O vacancy near an interface of the HfO<sub>2</sub>/SiO<sub>2</sub>/Si(001) stack, 0.4 Å into amorphous SiO<sub>2</sub> from interface 3 (second SiO<sub>2</sub>/HfO<sub>2</sub> interface), site bonded to 2 Hf and 1 Si
functional: r2SCAN
remark: one site in one model; shallow levels aren't counted
thermodynamically stable charge state across the entire band gap of Si: 0.00 e

SiO2 on Si(001) (model 3), Si dangling bond (backed by three Si, a centre of the Pb family) with Al in place of the Si near the interface, 0.9 Å into the Si from interface 1
functional: HISS
remark: one site in one model; shallow levels aren't counted
thermodynamically stable charge state across the entire band gap of Si: 0.00 e

Ge_Si close to the Si<sub>4</sub>O<sub>5</sub>N<sub>2</sub>–Si(001) interface, distance to interface 2 = 1.4 Å, in a-Si<sub>4</sub>O<sub>5</sub>N<sub>2</sub>, nearest neighbors 1 × N, 3 × O
functional: HSE06
remark: one site in one model; shallow levels aren't counted
thermodynamically stable charge state across the entire band gap of Si: 0.00 e